{"compound": "parallel bilayer of Bi2Te3 in AbCaB AbCaB stacking", "system": "atomic planes listed from the bottom, A/B/C for anions and a/b/c for cations", "method": "optB86b-vdW", "remark": "not checked against measurements; sensitive to the choice of valence shells", "energy relative to AbCaB CaBcA stacking [meV per unit cell]": 47.58, "van der Waals gap (distance between facing atomic planes) [Å]": 3.071}